Calculated properties

[a mean-field microkinetic model on RPBE//rev-vdW-DF2 (worse than guessing on published processes)] thermal ALD recipe for PtSi (pulse order: PtF6, SiH4) on PtSi(011) with Si surface termination (b < a < c cell), doses: 10 Pa for 2 s then 100 Pa for 10 s, with 5 s purges (remark: this model missed its lab check; some by-products' volatility is assumed; saturation is unsure, as dense layers rebuild the surface; self-limited growth, off the film's composition): net Pt growth per cycle (400 °C) = 0.88 atoms/nm², net Si growth per cycle (400 °C) = 0.48 atoms/nm²